First-principles data

When lithium vanadium disulfide (C2/m) is calculated with optB88-vdW, the electronic DOS in a window of about ±0.4 eV centered on the Fermi energy is 0.566 states/eV per atom and the largest on-site spin moment is 1.123 μ_B.
We ran PBEsol on MoIr (Pnma) and found that its electronic DOS in a window of about ±0.4 eV centered on the Fermi energy is 0.773 states/eV per atom.